First-principles data

Compound & Symmetry & System & Theory & Remark & Energy relative to the P1 order with 46% unlike pairs [meV/atom] \\
\hline
GeN$_{4}$OSeSi$_{3}$ & P1, #1 & P1 order with 42% unlike pairs & r2SCAN & doubtful: it includes the strain energy of another functional's geometry & 34.33 \\